We ran DFT-PBEsol on Ge1 Ir2 Si1 Sr1 in I4mm, #107 and found that its bulk elastic modulus is 118 GPa.